Computed values

Task: estimate the PBEsol result for a (110) slab of As4La5S (I4/mmm) (film thickness 12.1 Å).
Answer: E_surf 0.6 J/m²

Task: estimate the HSE06 result for a (110) slab of HfRuSb (F-43m) (film thickness 17.7 Å) (remark: doubtful: it includes the strain energy of another functional's geometry).
Answer: E_surf 1.5 J/m²

Task: estimate the r2SCAN result for a (010) slab of BGaInP3 (Cm) (film thickness 3.7 Å).
Answer: E_surf 0.6 J/m²

Q: What does optB88-vdW give for a (010) slab of Hf5Ru6Zr (Cmmm) (film thickness 13.6 Å) (remark: doubtful: it includes the strain energy of another functional's geometry)?
A: The E_surf is 2.5 J/m².

Q: What does r2SCAN+rVV10 give for a (100) slab of GeSe (Imm2) (film thickness 11.3 Å)?
A: The E_surf is 0.5 J/m².

Task: estimate the HSE06 result for a (11-20) slab of BiIr2O6 (P-31m) (film thickness 10.6 Å) (remark: not the ground state; doubtful: it includes the strain energy of another functional's geometry).
Answer: E_surf 1.1 J/m²

Q: What does r2SCAN give for a (100) slab of CGeSi (I-4m2) (film thickness 5.0 Å)?
A: The E_surf is 1.6 J/m².

Task: estimate the r2SCAN result for a (001) slab of BaGe2In4 (P42/mnm) (film thickness 6.7 Å).
Answer: E_surf 0.4 J/m²

Task: estimate the PBEsol result for a (110) slab of GeNi2SbZr2 (I-42d) (film thickness 4.2 Å).
Answer: E_surf 1.8 J/m²

Task: estimate the r2SCAN+rVV10 result for a (010) slab of AgInMg2Se4 (Cm) (film thickness 4.3 Å).
Answer: E_surf 0.5 J/m²

Q: What does r2SCAN give for the (100) surface of Pb5SSe4 (I4/m) (9.6 Å film)?
A: The E_surf is 0.3 J/m².

Task: estimate the r2SCAN result for a (100) slab of Na2O4U (Pbam) (film thickness 11.4 Å).
Answer: E_surf 0.6 J/m²

Task: estimate the r2SCAN result for a (10-11) slab of CaMg6Zn6 (P6/mmm) (film thickness 4.2 Å).
Answer: E_surf 0.9 J/m²

Task: estimate the PBEsol result for a (11-20) slab of CGaV2 (P63/mmc) (film thickness 5.8 Å).
Answer: E_surf 3.0 J/m²

Task: estimate the rVV10 result for the (110) surface of half-Heusler ZrNiGe (F-43m) (8.2 Å film) (remark: doubtful: it includes the strain energy of another functional's geometry).
Answer: E_surf 2.2 J/m²

Task: estimate the EAM (force field) result for a (10-10) slab of CoW (R-3m) (film thickness 6.2 Å).
Answer: E_surf 2.3 J/m²

Task: estimate the r2SCAN result for a (100) slab of BaMg2Si2 (I4/mmm) (film thickness 13.8 Å).
Answer: E_surf 1.0 J/m²

Task: estimate the HSE06 result for a (001) slab of C3Hf2Mo2 (C2/m) (film thickness 5.2 Å) (remark: doubtful: it includes the strain energy of another functional's geometry).
Answer: E_surf 2.5 J/m²

Q: What does PBEsol give for the (001) surface of Sr3Pd2Ge4 (C2/m) (17.5 Å film)?
A: The E_surf is 0.8 J/m².

Task: estimate the LDA result for a (001) slab of Ge3Ni2Zr (I4/mmm) (film thickness 11.9 Å) (remark: doubtful: it includes the strain energy of another functional's geometry).
Answer: E_surf 1.6 J/m²

Task: estimate the PBEsol result for a (110) slab of CuNi5 (P4/mmm) (film thickness 5.2 Å).
Answer: E_surf 2.6 J/m²

Task: estimate the SCAN result for the (11-20) surface of AgAlSe2 (R-3m) (5.6 Å film) (remark: doubtful: it includes the strain energy of another functional's geometry).
Answer: E_surf 0.5 J/m²

Q: What does PET-OMat-S (machine-learned potential) give for a (11-20) slab of CoFeMnNi (P3m1) (film thickness 7.3 Å)?
A: The E_surf is 2.6 J/m².

Q: What does PET-OMat-S (machine-learned potential) give for a (101) slab of Bi2CoTi4 (I4/mcm) (film thickness 10.9 Å)?
A: The E_surf is 1.4 J/m².